(100) InAu2Sb surface (Pmmn, orthorhombic), d_slab = 6.5 Å; DFT (PBEsol); WF: 4.60 eV
dihafnium silicide (I4/mcm, tetragonal), As on the Si site, 1 in every 8 substituted; DFT (r2SCAN); substitutional energy: -0.45 eV
InGaAsSb (Pmn21), neutral Ga vacancy, 32-atom cell, from the pure elements; hybrid DFT (HSE06) (remark: doubtful: it includes the strain energy of another functional's geometry); ΔE_f: 3.31 eV
CaLa3Te4 (P6_3/mmc, hexagonal), neutral La self-interstitial, 64 atoms/cell; v2-sregTM; near-Fermi-level density of states (DOS, window half-width ≈ 0.4 eV): 0.633 states/eV per atom